DFT results

Calculations on a complex of an yttrium atom occupying a zirconium lattice site and a carbon atom occupying an oxygen lattice site in m-ZrO<sub>2</sub> (charge 0, spin 1/2, on the O site with 3 Zr at a mean 2.09 Å, about C1 symmetry, nucleus: Zr with 6 O at 2.09 to 2.31 Å and 1 C at 2.25 Å, 2.25 Å from the atom with the most spin) with PBEsol on HSE06 geometries (remark: the isotropic part lacks core polarization) yield an anisotropic component (A∥ − A<sub>iso</sub>)/2 of the ⁹¹Zr hyperfine tensor of -1.51 MHz.